We ran hybrid DFT (HSE06) on the (110) GaAl₂P₃ surface (space group C222₁, #20) (15.5 Å film) and found that its valence band maximum below the vacuum level is 6.02 eV.
When Si-site Ge (Ge_Si) in Mn₃Si (space group P4/mmm, #123) (1 in 8) is calculated with DFT (PBEsol), the density of electronic states g(E) within roughly 0.4 eV on either side of the Fermi level is 1.154 states/eV per atom and the spin polarization near the Fermi level is 55.34 %.
We ran DFT (PBEsol) on a neutral Hf-on-Ni antisite defect (Hf_Ni) (site 2 of 3) in CaHf₂Ni₉ (space group R3̄m, #166) (36-atom cell) and found that its density of electronic states g(E) within roughly 0.4 eV on either side of the Fermi level is 0.863 states/eV per atom, its net magnetic moment of the simulation cell (spin only) is 0.000 μ_B and its largest atomic spin magnetic moment is 0.000 μ_B.
When W-site Ir (Ir_W) (site 2 of 2) in monoclinic WO₃ (space group P2₁/c, #14) (1 in 8) is calculated with DFT (PBEsol) (remark: doubtful: the moment doesn't fit the electron count, so bands are partly filled on this k-mesh), the net magnetic moment of the simulation cell (spin only) is 2.333 μ_B and the largest atomic spin magnetic moment is 0.764 μ_B.
We ran DFT (LDA) on the (010) VCr surface (space group Cmmm, #65) (8.3 Å film) and found that its work function φ is 4.74 eV.
When Ga substituting for Sn in Fe2MnSnN (space group P4/mmm) (12.5% Ga) is calculated with DFT (PBEsol) (remark: doubtful), the average distance from the dopant site to its 12 nearest neighbors is 2.627 Å.
When Sc₃PdO (space group Cmcm, #63) is calculated with hybrid DFT (HSE06), the theoretical band gap is 0.00 eV.
We ran vdW-DF on Fe₅Ir₄ (space group I4/mmm, #139) (remark: not the ground state) and found that its magnetic moment per atom is 1.40 μB per atom.
We ran B3LYP+SOC on a neutral Se vacancy (site 1 of 2) in Hg7Se2Te5 (space group Cm) (42-atom cell) and found that its theoretical largest energy gap near the Fermi level is 0.645 eV and its theoretical occupied-unoccupied gap is 0.645 eV.
We ran DD-RSH-CAM on CsLiHgTe₂ (space group I4̄m2, #119) and found that its theoretical largest energy gap near the Fermi level is 1.809 eV and its theoretical occupied-unoccupied gap is 1.809 eV.
When O-site F (F_O) in Fe₂O₃ (space group R3̄c, #167) (4.17% F) is calculated with DFT (PBEsol) (remark: doubtful: the cells may be in different spin or electronic states, so their differences needn't come from the stated change), the net magnetic moment of the simulation cell (spin only) is 15 μ_B.
When Al-site Zn (Zn_Al) (site 1 of 3) in ScAlN₂ (space group P2/m, #10) (1 in 8) is calculated with hybrid DFT (HSE06), the theoretical largest energy gap near the Fermi level is 1.924 eV and the theoretical occupied-unoccupied gap is 0.000 eV.
We ran DFT (r2SCAN) on the (101̄0) BaMgAu₂Zn₂ surface (space group P3̄m1, #164) (15.6 Å film) and found that its work function φ is 3.79 eV.
When a neutral S monovacancy (V_S) in ThAsS (space group P4/nmm, #129) (24-atom cell) is calculated with DFT (PBEsol), the density of electronic states g(E) within roughly 0.4 eV on either side of the Fermi level is 0.487 states/eV per atom.
When the (100) Au₂Zn₂In surface (space group P4/mbm, #127) (11.7 Å film) is calculated with hybrid DFT (HSE06), the theoretical band gap is 0.00 eV.
We ran hybrid DFT (HSE06) on La₄Pd₃PtP₂As₂O₄ (space group Fmm2, #42) and found that its theoretical band gap is 0.00 eV.
When a neutral W monovacancy (V_W) (site 3 of 3) in W₃Mo (space group C2/m, #12) (32-atom cell) is calculated with DFT (r2SCAN), the density of electronic states g(E) within roughly 0.4 eV on either side of the Fermi level is 0.481 states/eV per atom.
When a neutral Pt monovacancy (V_Pt) (4-fold site) in La₂Pt₃NiSi₄ (space group P4̄m2, #115) (30-atom cell) is calculated with BEEF-vdW, the density of electronic states g(E) within roughly 0.4 eV on either side of the Fermi level is 0.538 states/eV per atom.
We ran r2SCAN+SOC on Sc₂SnN (space group P6₃/mmc, #194) (remark: doubtful: it includes the strain energy of another functional's geometry) and found that its heat of formation is -1.43 eV per atom.
When the (110) ZrTi₂Nb₆ surface (space group C2/m, #12) (8.3 Å film) is calculated with DFT (r2SCAN), the average nearest-neighbour interatomic distance is 2.617 Å, the z_max − z_min of the slab's atomic positions is 7.127 Å and the min. internuclear distance is 2.512 Å.
We ran mBEEF on Pd-site Pt (Pt_Pd) in ZrPd₂O₆ (space group P3̄1m, #162) (1 in 6) (remark: doubtful: it includes the strain energy of another functional's geometry) and found that its substitution energy is -0.06 eV.
We ran DFT (LDA) on a neutral N-on-S antisite defect (N_S) in Sc₄SnN₂S (space group P6̄m2, #187) (32-atom cell, from the pure elements) (remark: doubtful: it includes the strain energy of another functional's geometry) and found that its formation energy E_f is 1.72 eV.
When the (112̄0) HfAuIn surface (space group P6̄m2, #187) (4.7 Å film) is calculated with BEEF-vdW, the work function φ is 4.60 eV.
We ran DFT (r2SCAN) on the (100) surface of Cd2HgSSe2 (space group I-4m2) (8.5 Å film) and found that its valence band maximum below the vacuum level is 5.81 eV.